First-principles data

- CdGeO3 perovskite: MS2 (remark: doubtful: it includes the strain energy of another functional's geometry) formation enthalpy -1.5 eV per atom
- BaAuAlF6 [No. 149], under an applied pressure of 1.5 GPa: GW (G₀W₀@HSE06) calculated band-gap energy 5.5 eV
- LaVMnP2 [No. 119]: SCAN+rVV10 (remark: doubtful) magnetic moment 0.3 μB per atom
- AuCl3 [No. 14]: rev-vdW-DF2 hole conductivity effective mass (directional harmonic mean) 1.830 m_e
- Nb5Se4 [No. 87], ε_[100] = +0.75%, uniaxial: PET-OMAD-S (machine-learned potential) volume per atom 18 Å³ per atom
- K2CdSiS4 [No. 121]: MN15-L calculated band-gap energy 1.4 eV
- VMo3S7Se [P3m1]: r²SCAN magnetic moment 0.1 μB per atom
- Sr2PtAuZn12 [No. 139]: GGA-PBEsol K_0 69 GPa